DFT results

Calculations on an N atom (bonded to 1 Al at 1.90 Å and 4 Ti at 1.97 to 2.37 Å; bonded to the added Al; in the electrode's outer plane) at Al on Ti's site (1.0 Å outside the electrode's outer plane) in a stack of monoclinic ZrO₂(010) sandwiched between TiN(001) electrodes with an excess of 5.5 O atoms/nm² with PBEsol ΔSCF on r2SCAN geometries (remark: atoms' shifts narrowly missed their lab check; one small model of the interface; atoms move off their sites) yield a core-level N 1s binding-energy shift (relative to the same atom without the defect) of -0.17 eV, an initial-state part of the N 1s shift (relative to the same atom without the defect) of -0.37 eV and a final-state (screening) part of the N 1s shift (relative to the same atom without the defect) of 0.20 eV.
With RPBE, we obtain for dangling bond on a germanium atom with two Ge and one O nearest neighbors, in the vicinity of the Al₂O₃/Ge(001) interface (0.3 Å into the Ge from interface 2, the lower (001) face of Ge against Al2O3, total charge 0, reaction: Ge-H + H2O → Ge-OH + H2) (remark: one path at one site in one model; not checked against measurements) a forward barrier of 1.63 eV, a reverse barrier of 0.66 eV and a reaction energy (final less initial state) of 0.97 eV.
Calculations on the band of the O-H stretch of hydrogen-bonded OH bonded to Si (one mode per cell) at the reacting site before the step O-HfCl3* + iPrOH → O-HfCl2(OiPr)* + HCl (earlier: HfCl4 binds at O-H and loses Cl as HCl) on hydroxylated α-cristobalite SiO₂(101) (single silanols, 4.9 OH/nm²) (1.6 nm² cell) with rev-vdW-DF2 (remark: such values missed their lab check in r2SCAN+rVV10) yield a harmonic wavenumber of 3487 cm-1.
With optB88-vdW//rev-vdW-DF2, we obtain for the reaction AlCl3* → AlCl2* + Cl* on Al-terminated RuAl(100) precovered with 13.0 F per nm² (1.07 nm² cell) (remark: the same calculation in rev-vdW-DF2 missed its lab check on clean surfaces' barriers; the barrier may be too high, as the path starts above the reactants' lowest state; the saddle has no imaginary mode on a rigid slab; the surface itself rearranges; the layer rearranges into a higher form than its reference, and a lower one may exist; it binds differently on the clean surface; the clean surface's value is doubtful) an energy of the transition state less that on the clean surface, both relative to the gas of 0.79 eV.
Calculations on the aqueous cleavage of the In-O bond of In(OH)2(H2O)-OSn(OH)3 (a cluster model of an oxide of In, Ga, Zn or Sn, such as IGZO or ITO) by oxalic acid (3 further explicit waters, etchant at 1 mol/L, a path on which the metal first binds the new group) with ωB97M-V/SMD//B3LYP-D4 (remark: this method missed its lab check; includes the metal's uptake of water; the metal may hold too few waters; forms with a further bridge, which can be much lower, were left out) yield an electronic energy of the reactant complex relative to the separated reactants of -152.0 kJ/mol, an electronic energy of the first transition state relative to the separated reactants (In-O forms) of -117.4 kJ/mol, an electronic energy of the first intermediate relative to the separated reactants (with the bond whole and a new group other than water on the metal) of -215.7 kJ/mol, an electronic energy of the second intermediate relative to the separated reactants (with the bond whole and a new group other than water on the metal) of -231.9 kJ/mol and an electronic energy of the product complex relative to the separated reactants of -132.8 kJ/mol.
Calculations on an additional silver atom in an a-C:H matrix with 36 atomic percent hydrogen (charge 0, mean over cells) with PBEsol on r2SCAN geometries (remark: not checked against measurements; the glass is a bond-switching model; charge or spin leaves the guest in some cells; an electronic state is unsure; may be too low, as a lower state was found; a lower path may be missing) yield a barrier to migrate 10 Å from its lowest site of 1.15 eV.
Calculations on (V_N + F) near the interface of polar-oriented GaN with overlying Si₃N₄ (5.1 Å into the amorphous Si3N4 from interface 1, the Ga face, (0001), of GaN against Si3N4) with HISS (remark: one site in one model; one charge is only metastable; the same calculation in HSE06 missed its lab check) yield a transition level above valence band of GaN (+2/+1) of 4.32 eV.
With BEEF-vdW on rev-vdW-DF2 geometries, we obtain for an ordered monolayer of the amine C18H39N (R-NH2 → RNH2*, R = octadecyl) on unmodified platinum (111) (3.75 molecules per nm², 1 per cell) (remark: this kind of calculation missed its lab check; such changes were mostly too negative) a change in work function on coating of -3.09 eV.